DFT results

Al$_{2}$GaInS$_{6}$ (Pm)
functional: PBEsol
formation energy: -0.80 eV/atom

AgNi (R$\bar{3}$m)
functional: r²SCAN
formation energy: 0.32 eV/atom

Mn6ZnGeC2 (P4/mmm)
functional: r²SCAN
remark: doubtful: it includes the strain energy of another functional's geometry
formation energy: 0.04 eV/atom

Al$_{5}$P$_{4}$As (R3m)
functional: PET-MAD-S 1.6+D3(BJ) (machine-learned potential)
formation energy: -0.69 eV/atom

Ga$_{2}$InAs$_{2}$P (P3m1)
functional: WC
formation energy: -0.29 eV/atom

GaB$_{3}$N$_{2}$P$_{2}$ (P2$_{1}$/m)
functional: PBE+D3
remark: doubtful: it includes the strain energy of another functional's geometry
formation energy: -0.08 eV/atom

Zn2SnSiO6 (R3)
functional: PBE
formation energy: -1.76 eV/atom

Sn$_{4}$S$_{7}$Se (R3m)
functional: PBE
formation energy: -0.37 eV/atom

Ba$_{2}$SrF$_{6}$ (P$\bar{3}$m1)
functional: SevenNet-l3i5 (machine-learned potential)
formation energy: -3.94 eV/atom

Al$_{8}$Te$_{2}$Se$_{3}$S$_{3}$ (Cm)
functional: rev-vdW-DF2
formation energy: -0.71 eV/atom

Ni$_{4}$Pt$_{2}$FeTi (Pmmm)
functional: PBEsol
remark: doubtful: it includes the strain energy of another functional's geometry
formation energy: -0.41 eV/atom

In$_{2}$TeS (Fmmm)
functional: PET-MAD-S 1.6 (machine-learned potential)
formation energy: -0.47 eV/atom

TiZrSi$_{2}$ (Pmc2$_{1}$)
functional: PET-OMat-S (machine-learned potential)
formation energy: -0.83 eV/atom

ScAg2Cd (Fm-3m)
functional: PET-MAD-S 1.6 (machine-learned potential)
formation energy: -0.25 eV/atom

AlGa$_{2}$Sb$_{2}$As (P3m1)
functional: PBE
formation energy: -0.22 eV/atom

Sn$_{2}$Ru$_{3}$La (P6/mmm)
functional: r2SCAN+rVV10
remark: doubtful: it includes the strain energy of another functional's geometry
formation energy: -0.21 eV/atom

PZT 50/50 (Pb$_{2}$ZrTiO$_{6}$) (P4mm)
functional: PBEsol
remark: doubtful: it includes the strain energy of another functional's geometry
formation energy: -2.45 eV/atom

ScSi$_{2}$TaO$_{8}$ (I$\bar{4}$m2)
functional: PBEsol
remark: doubtful: it includes the strain energy of another functional's geometry
formation energy: -3.07 eV/atom

BeGeP2 (P3m1)
functional: PET-OMAD-S (machine-learned potential)
formation energy: -0.20 eV/atom

TaMoW2CN3 (P3m1)
functional: r²SCAN
remark: doubtful: it includes the strain energy of another functional's geometry
formation energy: -0.51 eV/atom

FeCdSe$_{2}$ (Cm)
functional: SevenNet-0 (machine-learned potential)
remark: doubtful
formation energy: -0.28 eV/atom

ZrSi$_{3}$C$_{2}$Ge$_{2}$ (P3m1)
functional: PET-OMat-S (machine-learned potential)
formation energy: 0.17 eV/atom

InYN$_{2}$ (R$\bar{3}$m)
functional: r²SCAN
remark: doubtful: it includes the strain energy of another functional's geometry
formation energy: -1.00 eV/atom

HfW$_{3}$S$_{8}$ (P$\bar{6}$m2)
functional: vdW-DF-cx
formation energy: -1.11 eV/atom